First-principles data

hybrid DFT (HSE06) run on Be2Zn2Se3S (space group Cm, monoclinic) finished: calculated band gap = 3.47 eV
DFT-PBEsol run on KBaSrLa3Ca6 (space group I4mm, tetragonal) finished: formation energy = 0.14 eV per atom
MGGAC run on CsCdAs (space group P4/nmm, tetragonal) finished: electron effective mass = 0.28 electron masses
DFT (LDA) run on TlCuTe (space group P4/nmm, tetragonal) (remark: doubtful: it relaxed to a cell whose proportions differ from the given one's by over 8%) finished: volume = 23.0 Å³ per atom
DFT-PBEsol run on SrNi2Si2N (space group Fmmm, orthorhombic) finished: volume = 14.3 Å³ per atom
rVV10 run on Sn3CuO4 (space group Amm2, orthorhombic) finished: volume = 18.2 Å³ per atom
DFT (r2SCAN) run on TaO (space group R-3m), on the lattice of VO (remark: without LO-TO splitting) finished: highest zone-center phonon = 721 cm⁻¹
DD-RSH-CAM run on ZrSnPtS6 (space group P3m1, trigonal) finished: calculated band gap = 1.33 eV
DFT (r2SCAN) run on SnSi3 (space group P-3m1, trigonal), under 1.5 GPa finished: volume = 23.0 Å³ per atom
DFT (r2SCAN) run on La2TlTe (space group Cmcm, orthorhombic) finished: density of states within about 0.2 eV of the Fermi level = 0.659 states/eV per atom
GFN1-xTB (tight binding) run on GeC3 (space group Imm2, orthorhombic) finished: volume = 8.8 Å³ per atom
B1WC run on PbZn3Hg2S5Se (space group Cm) finished: calculated smallest direct gap = 1.713 eV
DFT (r2SCAN) run on HfNbAsP (space group P-6m2, hexagonal) finished: formation energy = -1.08 eV per atom
CHGNet 0.3.0 (machine-learned potential) run on RuNi (space group R-3m, rhombohedral) (remark: without LO-TO splitting) finished: highest zone-center phonon = 202 cm⁻¹
DFT (r2SCAN) run on Ca2Sn3O8 (space group C2/m, monoclinic), +2% strain along the [010] axis, no transverse cell relaxation finished: lowest optical phonon at the zone centre (negative if imaginary) = 121.0 cm⁻¹, mean electronic relative permittivity = 3.463, long-wavelength refractive index (mean over directions) = 1.861
hybrid DFT (HSE06) run on BaPb2N2 (space group P-3m1, trigonal) finished: density = 8.548 g/cm³, mean distance to the nearest neighbour = 2.502 Å, lattice constant a = 3.640 Å, lattice constant c = 9.817 Å, mean distance from the Pb site to its 4 nearest neighbours = 2.736 Å